Computed values

Formula & Symmetry & Theory & Result \\
\hline
Hf$_2$B$_2$O$_7$ & P2$_1$/m, monoclinic & HSE06 & calculated direct band gap 6.67 eV; mass per unit volume 7.58 g/cm³; energy relative to competing phases 12 meV atom⁻¹ \\
orthorhombic RbAsS3 & #71 & HSE06 & calculated direct band gap 2.25 eV \\